According to G0W0 from r2SCAN, SnTiSr$_2$O$_6$ (P2$_1$/c) has a calculated G0W0 band gap to which the spectrum is shifted of 5.28 eV and a quasi-particle gap from single-shot GW of 5.28 eV.
At the G0W0 from r2SCAN level, SnTiCa$_2$O$_6$ (P2$_1$/c) shows a calculated G0W0 band gap to which the spectrum is shifted of 4.52 eV and a quasi-particle gap from single-shot GW of 4.52 eV.
At the G0W0 from r2SCAN level, NaKB$_{10}$C$_2$ (I4mm) (gap: G0W0, wavelength: 1550, thickness: 500) shows a calculated G0W0 band gap to which the spectrum is shifted of 2.24 eV.